| crystal | system | functional | remark | result |
|---|---|---|---|---|
| CH2CNH on the Al-terminated (100) surface of NiAl | - | RPBE//rev-vdW-DF2 | the same calculation in rev-vdW-DF2 missed its lab check on binding energies | adsorption Gibbs free energy ΔG_ads(T, p) at T = 200 °C and p = 10 Pa, harmonic approximation -1.15 eV; adsorption Gibbs free energy ΔG_ads(T, p) at T = 300 °C and p = 10 Pa, harmonic approximation -0.86 eV; adsorption Gibbs free energy ΔG_ads(T, p) at T = 400 °C and p = 10 Pa, harmonic approximation -0.58 eV |
| cyclo[CH2CH2CH2CH2CH2CH2CHCH] adsorbed on Ir(100) | - | optB88-vdW//rev-vdW-DF2 | the same calculation in rev-vdW-DF2 missed its lab check on binding energies | adsorption Gibbs free energy ΔG_ads(T, p) at T = 200 °C and p = 10 Pa, harmonic approximation -0.67 eV; adsorption Gibbs free energy ΔG_ads(T, p) at T = 300 °C and p = 10 Pa, harmonic approximation -0.38 eV; adsorption Gibbs free energy ΔG_ads(T, p) at T = 400 °C and p = 10 Pa, harmonic approximation -0.10 eV |
| SiF3I adsorbed on Co/Si-terminated CoSi2(110) | - | r²SCAN+rVV10//rev-vdW-DF2 | the same calculation in rev-vdW-DF2 missed its lab check on binding energies | adsorption Gibbs free energy ΔG_ads(T, p) at T = 200 °C and p = 10 Pa, harmonic approximation 0.66 eV; adsorption Gibbs free energy ΔG_ads(T, p) at T = 300 °C and p = 10 Pa, harmonic approximation 0.90 eV; adsorption Gibbs free energy ΔG_ads(T, p) at T = 400 °C and p = 10 Pa, harmonic approximation 1.14 eV |
| Al(Me-amd)(CH3)2* on Co(0001) | Me-amd: N,N'-dimethylacetamidinate | r²SCAN+rVV10//rev-vdW-DF2 | the same calculation in rev-vdW-DF2 missed its lab check on binding energies | adsorption Gibbs free energy ΔG_ads(T, p) at T = 200 °C and p = 10 Pa, harmonic approximation -0.27 eV; adsorption Gibbs free energy ΔG_ads(T, p) at T = 300 °C and p = 10 Pa, harmonic approximation 0.07 eV |
| Rh(100) with adsorbed HCOOH | - | rev-vdW-DF2 | this method missed its lab check on binding energies | adsorption Gibbs free energy ΔG_ads(T, p) at T = 200 °C and p = 10 Pa, harmonic approximation 0.38 eV; adsorption Gibbs free energy ΔG_ads(T, p) at T = 300 °C and p = 10 Pa, harmonic approximation 0.62 eV; adsorption Gibbs free energy ΔG_ads(T, p) at T = 400 °C and p = 10 Pa, harmonic approximation 0.86 eV |
| Al(acac)(CH3)2 adsorbate on Al-terminated Ni2Al3(10-11) | acac: acetylacetonate | rev-vdW-DF2 | this method missed its lab check on binding energies | adsorption Gibbs free energy ΔG_ads(T, p) at T = 200 °C and p = 10 Pa, harmonic approximation -1.14 eV; adsorption Gibbs free energy ΔG_ads(T, p) at T = 300 °C and p = 10 Pa, harmonic approximation -0.80 eV; adsorption Gibbs free energy ΔG_ads(T, p) at T = 400 °C and p = 10 Pa, harmonic approximation -0.47 eV |
| AlF3 adsorbed on Al-terminated D023-ZrAl3(110) | - | rev-vdW-DF2 | this method missed its lab check on binding energies | adsorption Gibbs free energy ΔG_ads(T, p) at T = 200 °C and p = 10 Pa, harmonic approximation -1.02 eV; adsorption Gibbs free energy ΔG_ads(T, p) at T = 300 °C and p = 10 Pa, harmonic approximation -0.77 eV; adsorption Gibbs free energy ΔG_ads(T, p) at T = 400 °C and p = 10 Pa, harmonic approximation -0.52 eV |
| SiCl3I/Ti5Si3(0001) with mixed Si/Ti termination | - | rev-vdW-DF2 | this method missed its lab check on binding energies; the program warned about an electronic state | adsorption Gibbs free energy ΔG_ads(T, p) at T = 200 °C and p = 10 Pa, harmonic approximation -1.31 eV; adsorption Gibbs free energy ΔG_ads(T, p) at T = 300 °C and p = 10 Pa, harmonic approximation -1.05 eV; adsorption Gibbs free energy ΔG_ads(T, p) at T = 400 °C and p = 10 Pa, harmonic approximation -0.79 eV |
| cyclo[CH2CH2CHCHCHCHCHCH] adsorbed on Al/Cu-terminated η2-CuAl(001) (axes b < c < a) | - | rev-vdW-DF2 | this method missed its lab check on binding energies | adsorption Gibbs free energy ΔG_ads(T, p) at T = 200 °C and p = 10 Pa, harmonic approximation -1.26 eV; adsorption Gibbs free energy ΔG_ads(T, p) at T = 300 °C and p = 10 Pa, harmonic approximation -0.97 eV; adsorption Gibbs free energy ΔG_ads(T, p) at T = 400 °C and p = 10 Pa, harmonic approximation -0.68 eV |
| CO2 adsorbed on Si-terminated HfSi(210) (axes b < c < a) | - | RPBE//rev-vdW-DF2 | the same calculation in rev-vdW-DF2 missed its lab check on binding energies | adsorption Gibbs free energy ΔG_ads(T, p) at T = 200 °C and p = 10 Pa, harmonic approximation 0.60 eV; adsorption Gibbs free energy ΔG_ads(T, p) at T = 300 °C and p = 10 Pa, harmonic approximation 0.84 eV; adsorption Gibbs free energy ΔG_ads(T, p) at T = 400 °C and p = 10 Pa, harmonic approximation 1.09 eV |
| Ni(iPr-amd)2 adsorbed on Ni/Si-terminated NiSi(010) (axes b < a < c) | iPr-amd: N,N'-diisopropylacetamidinate | rev-vdW-DF2 | this method missed its lab check on binding energies; the surface itself rearranges | adsorption Gibbs free energy ΔG_ads(T, p) at T = 200 °C and p = 10 Pa, harmonic approximation -1.90 eV; adsorption Gibbs free energy ΔG_ads(T, p) at T = 300 °C and p = 10 Pa, harmonic approximation -1.53 eV; adsorption Gibbs free energy ΔG_ads(T, p) at T = 400 °C and p = 10 Pa, harmonic approximation -1.17 eV |
| Ta(CH3O)5 adsorbed on the nitrogen-terminated (10-11) face of epsilon-phase TaN | - | RPBE//rev-vdW-DF2 | the same calculation in rev-vdW-DF2 missed its lab check on binding energies; some starts fell apart, so it may be short-lived | adsorption Gibbs free energy ΔG_ads(T, p) at T = 200 °C and p = 10 Pa, harmonic approximation -0.23 eV; adsorption Gibbs free energy ΔG_ads(T, p) at T = 300 °C and p = 10 Pa, harmonic approximation 0.15 eV; adsorption Gibbs free energy ΔG_ads(T, p) at T = 400 °C and p = 10 Pa, harmonic approximation 0.52 eV |